First-principles data

Q: What does r2SCAN+rVV10 give for tetragonal (P4mm) BaTiO3(001) sandwiched between short-circuited Au(001) electrodes (17 cation planes thick, ending in BaO, fcc Au strained to fit the film, abrupt single-domain model, at the interface that the polarization points toward) (remark: not checked against measurements)?
A: The N_contacts/A for Ba(film)–Au(electrode) is 31.8 per nm², the shortest Ba(film)–Au(electrode) distance is 3.29 Å and the mean contact distance d(Ba_film–Au_electrode) is 4.03 Å.